Calculated properties

NbPt9Zr2 (P4/mmm)
functional: DFT-r2SCAN
ωp: 2.57 eV
rms band velocity at the Fermi level: 3.00 ×10⁵ m/s
ρ0 × λ: 24.8 ×10⁻¹⁶ Ω m²
ħω_p,min: 2.09 eV
largest principal value of ωp: 2.78 eV
product of bulk resistivity and mean free path (ρ0λ) along the optimal axis: 20.1 ×10⁻¹⁶ Ω m²

F6NaRb2Tl (Fm-3m)
functional: r2SCAN shifted to the HSE06 gap
absorption threshold for vertical transitions at α = 10 μm⁻¹: 6.54 eV
α_direct at λ = 589 nm: 0.00 per μm
ideal PCE at 0.5 μm absorber thickness (direct transitions only): 0.0 %

AgF6RbTc (P-31c)
functional: DFT-HSE06
calculated band gap: 4.21 eV

C16H12CdN10O6 (P-1)
functional: DFT-HSE06
calculated band gap: 3.10 eV

Hf6CoCu (I4/mmm)
functional: DFT-r2SCAN
remark: metallic, and in good metals electrons carry most of the heat
Pugh's ratio B/G: 1.88
longitudinal wave speed cL: 3.98 km s⁻¹
vt: 2.22 km s⁻¹
average sound speed v_avg: 2.47 km s⁻¹
Debye temperature θD: 275 K
κph,min: 0.65 W m-1 K-1

CaMg9Zn3 (C2/m)
functional: DFT-r2SCAN
L* value: 92
CIELAB a*: 0.00
b* coordinate in CIELAB colour space: 0.00
C*: 0.00

AlRh2Sc (P4/mmm)
functional: DFT-r2SCAN
real part of the dielectric function at 633 nm: 1.3
imaginary part of the dielectric constant at a wavelength of 633 nm: 18

Sr5Au3 (I4/mcm)
functional: DFT-r2SCAN
ωp: 2.25 eV
rms band velocity at the Fermi level: 3.44 ×10⁵ m/s
ρ0 × λ: 36.3 ×10⁻¹⁶ Ω m²
ħω_p,min: 2.08 eV
largest principal value of ωp: 2.33 eV
product of bulk resistivity and mean free path (ρ0λ) along the optimal axis: 34.0 ×10⁻¹⁶ Ω m²

F7Hg2K2 (Cmmm)
functional: DFT-r2SCAN
net magnetic moment μ: 0.09 μB per atom

AsBiLa3O (P2_1/m)
functional: r2SCAN+rVV10
enthalpy of formation: -2.07 eV/atom

CuGeZr (Pnma)
functional: DFT-r2SCAN
C11: 237 GPa
C12: 102 GPa
C13: 83.3 GPa
C22: 234 GPa
C23: 124 GPa
C33: 222 GPa

O (Fmmm)
functional: r2SCAN+rVV10
O 2p orbital occupancy per atom: 3.7
oxygen 2p band centre (filled states only, valence band top at zero): -4.75 eV